t-phase ZrO2 (space group P42/nmc), clamped to the polar phase's (101) plane at 0% biaxial strain, in its own lowest orientation | r2SCAN+rVV10 | mean atomic charge of Zr from Bader analysis 2.70 e | mean atomic charge of O from Bader analysis -1.35 e
monoclinic (P21/c) HfO2 with Zr on 50% of the cation sites, with the dopants filling adjacent cation planes in turn, normal to the polar phase's b axis, stress-free, Hf16Zr16O64 cell | r2SCAN+rVV10 | mean atomic charge of Zr from Bader analysis 2.69 e | mean atomic charge of Hf from Bader analysis 2.72 e | mean atomic charge of O from Bader analysis -1.35 e
tetragonal ZrO2 (P42/nmc) doped with nitrogen on 3.12% of the anion sites, charge-balanced by oxygen vacancies on 1.56% of the O sites, clamped to the polar phase's (111) plane at -2% biaxial strain, in its own lowest orientation, Zr32O61N2 cell | r2SCAN+rVV10 | mean atomic charge of Zr from Bader analysis 2.68 e | mean atomic charge of O from Bader analysis -1.35 e | mean atomic charge of N from Bader analysis -1.73 e